Calculated properties

[HSE06-D3(BJ)//r²SCAN+rVV10 with a CCSD(T) cluster correction] F-terminated Si(110) (one F per surface Si atom), etch step (*Si)(*SiF)SiF2 + HF(g) → (*Si)SiF3 + *SiHF (HF breaking the Si-Si chain bond; once the site has reacted with 1 F2), 1.25 nm² surface cell (remark: not checked against measurements): E_ads of the reactant (negative if bound) = -0.23 eV, energy change on forming the product from the separated reactants = -1.13 eV
[HSE06-D3(BJ)//r²SCAN+rVV10] monoclinic HfO2(-111) ALD starting surface with 2.3 terminal hydroxyls and 2.3 bridging hydroxyls (OH) per nm², reaction O-H* + Zr(NMe2)4 → O-Zr(NMe2)3* + HNMe2 (first ligand exchange), 1.31 nm² surface cell (remark: not checked against measurements): reactant adsorption energy (negative if bound) = -3.23 eV, reaction energy after desorption of the gaseous product, relative to the separated reactants = -3.72 eV, E_rxn with the gaseous product still adsorbed, relative to the separated reactants = -3.55 eV
[HSE06-D3(BJ)//r²SCAN+rVV10] clean Si(001)-(2×1) surface with one Ge substituted just below the reaction site, reaction SiH2Cl2(g) → SiHCl2* + H* (dissociative adsorption) at the two atoms of one dimer (bare Si and bare Si), 2.36 nm² surface cell (remark: not checked against measurements): reactant adsorption energy (negative if bound) = -0.62 eV, E(product) − E(separated reactants) = -2.51 eV
[HSE06-D3(BJ)//r²SCAN+rVV10] α-cristobalite SiO2(101) terminated by 4.9 non-geminal single silanol groups per nm², reaction O-AlMe(OiPr)* + O3 → O-AlMe(OCMe2-OOOH)* (oxidant's insertion; following O-H* + AlMe2(OiPr) → O-AlMe(OiPr)* + CH4; the grafted Al is bonded to one O and one OH of the surface), 1.63 nm² surface cell (remark: not checked against measurements): reactant adsorption energy (negative if bound) = -0.28 eV, product energy referenced to the separated reactants, at the energetically preferred site found = -2.48 eV
[HSE06-D3(BJ)//r²SCAN+rVV10] H-covered GaP(001)-2×2, reaction In(CH3)3(g) + H* → In(CH3)2* + CH4(g) (exchange with a surface group; the molecule's C atom bonds to the surface group's H atom, and the rest of the molecule stays on the surface) at a surface P atom, one H on each dimer, 1.18 nm² cell (remark: not checked against measurements): reactant adsorption energy (negative if bound) = -1.14 eV, reaction energy after desorption of the gaseous product, relative to the separated reactants = -1.78 eV, E_rxn with the gaseous product still adsorbed, relative to the separated reactants = -2.02 eV, product desorption energy = 0.24 eV
[rev-vdW-DF2//r²SCAN+rVV10] AlN(10-10) with NH2 on every surface Al and H on every surface N, one per atom, reaction N-H* + Hf(NEtMe)4 → N-Hf(NEtMe)3* + HNEtMe (first ligand exchange), 0.93 nm² surface cell (remark: not checked against measurements): reactant adsorption energy (negative if bound) = -0.97 eV, reaction energy after desorption of the gaseous product, relative to the separated reactants = -0.53 eV, reaction energy ΔE, separated reactants → separated products, at the most favorable site found = -0.77 eV, E_rxn with the gaseous product still adsorbed, relative to the separated reactants = -0.57 eV, product desorption energy = 0.03 eV
[RPBE//r²SCAN+rVV10] O(2×1)/Mo(110) (θ = 0.50 ML, threefold hollow), reaction Ti(NMe2)4 → Ti(NMe2)3* + NMe2* (dissociative adsorption), 1.12 nm² surface cell (remark: not checked against measurements): reactant adsorption energy (negative if bound) = 1.61 eV, E(product) − E(separated reactants) = 1.46 eV, product energy referenced to the separated reactants, at the energetically preferred site found = 0.36 eV
[HSE06-D3(BJ)//r²SCAN+rVV10] Ge(001)-2x1:Cl, reaction SiCl2(g) + Cl* → SiCl3* (insertion in a surface bond) at a surface Ge atom, 2.56 nm² surface cell (remark: not checked against measurements): reactant adsorption energy (negative if bound) = -0.38 eV, E(product) − E(separated reactants) = -2.29 eV
[HSE06-D3(BJ)//r²SCAN+rVV10] otherwise H-covered 4H-SiC(0001) with bilayer steps, reaction H(g) + CH3* → CH2* + H2(g) (abstraction by a radical) at a surface C atom at a step's edge, a neighbouring C bears H, 2.62 nm² cell (remark: not checked against measurements): reactant adsorption energy (negative if bound) = -0.01 eV, reaction energy after desorption of the gaseous product, relative to the separated reactants = -0.32 eV, E_rxn with the gaseous product still adsorbed, relative to the separated reactants = -0.36 eV, product desorption energy = 0.05 eV
[ωB97M-V//r²SCAN+rVV10] LaF3(0001), ligand transfer F* + BCl3 → Cl* + BFCl2, which hands Cl to a top La atom (originally bonded to 9 F), 1.33 nm² cell (remark: not checked against measurements): reactant adsorption energy before reaction (negative means binding) = -1.40 eV, ΔEr from isolated reactants to desorbed products = -0.83 eV, energy change from the separated reactants to the products as adsorbed, desorption not included = -1.32 eV, E_des of the gaseous product = 0.49 eV
[RPBE//r²SCAN+rVV10] bare Ta(110), reaction Ru(dmbd)(CO)3 → Ru(dmbd)(CO)2* + CO* (dissociative adsorption; dmbd = 2,3-dimethylbutadiene), 1.23 nm² cell (remark: not checked against measurements): reactant adsorption energy (negative if bound) = -4.05 eV, E(product) − E(separated reactants) = -4.44 eV
[RPBE//r²SCAN+rVV10] hydroxylated wurtzite ZnO(0001), OH_br density = 5.6 nm⁻² (br = bridging), reaction O-H* + WF6 → O-WF5* + HF (first ligand exchange), 1.08 nm² surface cell (remark: not checked against measurements; a more strongly bound state lies off this path; other bonds change too; the polar slab has an unscreened field): reactant adsorption energy (negative if bound) = -1.42 eV
[HSE06-D3(BJ)//r²SCAN+rVV10] (0001) surface of β-Si3N4 terminated by NH2 (6.0 nm⁻²) and NH (6.0 nm⁻²), etch step (*N)2TiF2 + HF(g) → (*N)TiF3 + *NH (HF breaking the Ti-N back bond; once the site has reacted with 1 HF; Ti in place of the reacting Si atom; the site also has a dative bond to *NH2), 1.50 nm² surface cell (remark: not checked against measurements; a lower adsorbed state, with the proton already passed, may exist): E_ads of the reactant (negative if bound) = -0.68 eV
[r²SCAN+rVV10] hydroxylated MgO(111), with 13.1 bridging OH per nm², reaction OH* + CF3COOH → O2CCF3* + H2O (surface group's replacement), 0.91 nm² cell (remark: not checked against measurements): reactant adsorption energy (negative if bound) = -0.09 eV, reaction energy after desorption of the gaseous product, relative to the separated reactants = -0.82 eV, E_rxn with the gaseous product still adsorbed, relative to the separated reactants = -1.33 eV, product desorption energy = 0.51 eV
[r²SCAN+rVV10] bare a-InGaZnO4, etch step SF4(g) → F (on 1 Ga) + SF3 (on 1 O) (SF4 breaking its S-F bond), 1.16 nm² surface cell (remark: not checked against measurements; one patch of a glass that a learned potential made): E_ads of the reactant (negative if bound) = -0.66 eV, energy change on forming the product from the separated reactants = -1.68 eV
[RPBE//r²SCAN+rVV10] Si0.75Ge0.25 (001) 2x1, clean, fully strained to Si, in-plane strain −1.0%, reaction SiH4(g) → SiH3* + H* (dissociative adsorption) at the two atoms of one dimer (bare Ge and bare Ge), 2.36 nm² surface cell (remark: not checked against measurements; one random arrangement of the alloy): reactant adsorption energy (negative if bound) = 0.19 eV, E(product) − E(separated reactants) = -0.89 eV